Simulation summary

According to PBE+D3(BJ), trigonal In$_6$N$_5$P (P3m1) has a volume of 17.4 Å³/atom. At the SevenNet-l3i5 (machine-learned potential) level, orthorhombic Ba$_3$HfO$_9$Sn$_2$ (Cmmm) shows a volume of 14.7 Å³/atom. According to vdW-DF2, cubic Ga$_2$LiPd (Fm$\bar{3}$m) has a lowest optical phonon at the zone centre (negative if imaginary) of 108.9 cm⁻¹. According to PBE, trigonal AlBGaN$_3$ (P3m1) (under 5 GPa) has a calculated smallest direct gap of 3.496 eV.